r2SCAN predicts that CaNi2Cu (R-3m, rhombohedral) has a modulus of rigidity of 47.5 GPa, a Young's modulus E of 125 GPa, a Poisson's ratio ν of 0.31, a volumetric mass density of 6.31 g/cm3, a bulk modulus of 110 GPa and an AU of 0.19.
r2SCAN gives Ba2In3Al4Sn (P-4m2, tetragonal) a modulus of rigidity of 27.7 GPa, a Young's modulus E of 69.7 GPa, a Poisson's ratio ν of 0.26, a volumetric mass density of 5.22 g/cm3, a bulk modulus of 47.5 GPa and an AU of 0.55.